Calculated properties

formula, symmetry, case, functional, vacuum work function [eV]
Pd4S, P-421c, "(001) surface, ending in 2 Pd over 2 Pd", DFT (r2SCAN), 4.67
Dy2CuGe6 (001), Amm2, "top layer 2 Ge, then 2 Ge and Cu", DFT (r2SCAN), 4.41
VCo3 (110), Pm-3m, "top layer 2 Co, then VCo", DFT (r2SCAN), 4.73
NiAs-type CuSn (0001), -, "top layer half a layer of Cu, then Sn", DFT (r2SCAN), 4.34